PBE+U predicts that Mn2AgLiF6 (space group No. 11) has a unit-cell edge length a of 5.584 Å, a lattice parameter b of 8.155 Å, a unit-cell edge length c of 5.703 Å and a β (conventional cell) of 90.20 °. WC gives manganese chromite (MnCr2O4) (space group No. 109) an average electron effective mass of 1.08 m_e. DFT (PBEsol) gives AgAl (space group No. 166) a mean atomic volume of 16.2 Å³/atom. PET-MAD-S 1.6 (machine-learned potential) predicts that GaIn2As3 (space group No. 44) (fixed In2GaSb3 cell) has a B0 of 19 GPa.